Computed values

The initial uptake of bis(acetylacetonato)dioxomolybdenum with no inhibitor on adsorbate-free Mo(110) paired with AlN(0001) bearing one NH2 or NH3 on each surface Al atom in a 3:1 ratio (precursor at 10 Pa) was studied in transition-state theory on optB88-vdW//r2SCAN+rVV10 (no better than guessing on published processes) (remark: r2SCAN+rVV10 missed its lab check on sticking probabilities; first steps on ideal surfaces, not a film's selectivity; the limits are for a further step that takes 1 s or no time; this approach missed its lab check on selectivity; uptake on AlN may be too high; uptake on Mo(110) may be too high), where its log10 uptake-rate ratio, Mo(110) over AlN, at 150 °C (lower bound) equals 9.8, its log10 uptake-rate ratio, Mo(110) over AlN, at 250 °C (lower bound) equals 9.5, its log10 uptake-rate ratio, Mo(110) over AlN, at 350 °C (lower bound) equals 9.2, its upper bound for the uptake rate on Mo(110) relative to that on AlN, as log10, at 150 °C equals 12.6, its upper bound for the uptake rate on Mo(110) relative to that on AlN, as log10, at 250 °C equals 14.2 and its upper bound for the uptake rate on Mo(110) relative to that on AlN, as log10, at 350 °C equals 13.3.